Calculated properties

[PBEsol+SOC] ZnCr6Si [P4/mmm] (remark: doubtful): density of states within about 0.2 eV of the Fermi level = 0.505 states/eV per atom, largest spin moment on one atom = 2.163 μB, largest orbital moment on one atom, in size = 0.013 μB
[DFT (LDA)] CdCa4 [I4/m]: computed band gap = 0.00 eV
[DFT-PBEsol] Ir2Sc3YMg4 [Amm2], -1.5% biaxial strain in the (010) plane: density of states within about 0.2 eV of the Fermi level = 0.534 states/eV per atom, energy relative to the unstrained cell = 2.174 meV/atom, mean in-plane stress, positive in tension = -1.154 GPa
[DFT-PBEsol] PdRb2As2 [Cmcm]: volume = 29.9 Å³/atom
[optB88-vdW] TaPd [P4/nmm]: volume = 16.7 Å³/atom
[MACE-MPA-0 (machine-learned potential)] V6ZnAu [Pm-3]: formation energy = -0.01 eV/atom
[sX-LDA] BiAsSe3 [R3m]: volume = 24.6 Å³/atom
[DFT (LDA)] AlNb3C [Pm-3m] (remark: without LO-TO splitting): highest zone-center phonon = 709 cm-1